DFT results

Pt6Zn8Al [R-3]
functional: PET-OMAD-S (machine-learned potential)
bulk modulus K: 142 GPa

zirconium disilicide (ZrSi₂) [C2/c], Na_Zr defect, 1 in every 10 substituted
functional: optB88-vdW
density of states N(E) averaged over approximately E_F ± 0.4 eV: 0.226 states/eV per atom

Ga2AlNP2 [I-4m2], (100) surface, 7.3 Å film
functional: r2SCAN+D3(BJ)
surface energy σ: 1.1 J/m²

Al₇P₃As₄ [R3m], neutral As_Al defect (site 1 of 7), 42-atom supercell
functional: HSE12s
theoretical maximum gap around the Fermi energy: 0.809 eV
theoretical HOMO-LUMO gap: 0.497 eV

Mg₄La₂RhAg [Amm2], Ca_La defect (13-fold site), 1 in every 8 substituted
functional: PET-OMat-S (machine-learned potential)
substitution energy: 0.1 eV

Mg3Y3AgCuZn [P3]
functional: BEEF-vdW
density of states N(E) averaged over approximately E_F ± 0.4 eV: 0.862 states/eV per atom

Ti6CSb2 [Fm-3m], (111) surface, 4.8 Å film
functional: LDA
remark: doubtful: it includes the strain energy of another functional's geometry
surface energy σ: 1.7 J/m²

ScRhCoIn [F-43m], neutral Va_Co defect, 32-atom supercell
functional: r2SCAN
density of states N(E) averaged over approximately E_F ± 0.4 eV: 0.449 states/eV per atom

Pt₅Cu(110) surface [P4/mmm], film 3.9 angstroms in thickness
functional: PBEsol
vacuum work function: 5.7 eV

wurtzite AlN [P63mc], Ni substituting for Al, 1 in 36
functional: r2SCAN+rVV10
total spin moment m_s of the cell: 3 μB
maximum local spin moment: 1.774 μB

Mg₂Cd₄Y₃Ag₃ [Imm2]
functional: LDA
remark: doubtful: it includes the strain energy of another functional's geometry
energy of mixing ΔE_mix (reference states: Mg₂YAg and Cd₂YAg, both in space group F-43m): 2.395 meV per atom

Cs₂ThI₄Br₂ [I4/mmm]
functional: r2SCAN
remark: doubtful: the cell and its end members may not have kept one structure
energy of mixing ΔE_mix (reference states: Cs₂ThI₆ and Cs₂ThBr₆, both in space group Fm-3m): 1.869 meV per atom

Cr₂GaN(11-20) surface [R3m], film 4.2 angstroms in thickness
functional: PBEsol
surface energy σ: 2.0 J/m²

Ca₂Pt₄Zn₃Ga [P-4m2]
functional: PBEsol
density of states N(E) averaged over approximately E_F ± 0.4 eV: 0.335 states/eV per atom

Y2V2O7 [C2/m], (110) surface, 10.7 Å film
functional: r2SCAN
IP: 3.2 eV

AgBi₃O₄Br₂(110) surface [Amm2], film 5.9 angstroms in thickness
functional: PBEsol
IP: 5.1 eV